1. trigonal MoO9Re2 in #164: optB88-vdW DOS within ~0.4 eV of EF 0.186 states/eV per atom
2. ScTaC2 in R-3m, neutral B interstitial, 28-atom cell: r²SCAN DOS within ~0.4 eV of EF 0.180 states/eV per atom
3. NaAgSn in P63/mmc, In substituting for Sn, 1 in 12: PBE DOS within ~0.4 eV of EF 0.379 states/eV per atom
4. cubic PtSnY in #216: LDA DOS within ~0.4 eV of EF 0.942 states/eV per atom
5. rhombohedral InLi5Tl in #160, substitutional Sn on the Tl site (SnTl), on 1 of 4 sublattice sites: r²SCAN DOS within ~0.4 eV of EF 0.285 states/eV per atom
6. orthorhombic Al3CoTi2 in #25, substitutional Ga on the Al site (GaAl) (site 5 of 6), 16.7% Ga doping: LDA DOS within ~0.4 eV of EF 0.797 states/eV per atom, spin polarization near the Fermi level -2.56 %, total magnetic moment per cell 1.369 Bohr magnetons, highest spin magnetic moment among all atomic sites 0.938 Bohr magnetons
7. orthorhombic Ge2Pt3 in #63, substitutional Bi on the Ge site (BiGe) (7-fold site), 12.5% Bi doping: PBEsol DOS within ~0.4 eV of EF 0.374 states/eV per atom
8. orthorhombic CoNiSi2 in #31, substitutional Sb on the Si site (SbSi) (site 2 of 2), doped with 12.5% antimony, biaxially strained by -1.5% in the ordered crystal's own (100) plane: r²SCAN DOS within ~0.4 eV of EF 0.290 states/eV per atom
9. tetragonal scandium trialuminide in #123, with -1.5% equibiaxial strain applied parallel to (001): PBEsol DOS within ~0.4 eV of EF 0.327 states/eV per atom
10. orthorhombic N2VW in #44: r²SCAN+SOC DOS within ~0.4 eV of EF 0.485 states/eV per atom
11. orthorhombic ordered TaW0.5Mo0.5P2 in #38, neutral missing Ta atom (VTa) (site 1 of 2), periodic cell with 24 atoms: r²SCAN+SOC DOS within ~0.4 eV of EF 0.345 states/eV per atom
12. cubic selenium in #221: r²SCAN DOS within ~0.4 eV of EF 0.490 states/eV per atom
13. TiAl in P-6m2, W substituting for Ti, 1 in 18: PBEsol DOS within ~0.4 eV of EF 1.040 states/eV per atom
14. tetragonal Co2O5Sr2 in #123: SCAN (remark: doubtful) DOS within ~0.4 eV of EF 0.348 states/eV per atom, spin polarization near the Fermi level -75.65 %
15. NiAsSe in P213: PBE DOS within ~0.4 eV of EF 0.499 states/eV per atom
16. cubic AuLi3 in #225, neutral missing Li atom (VLi) (next to 8 Li), periodic cell with 32 atoms: PBEsol DOS within ~0.4 eV of EF 0.322 states/eV per atom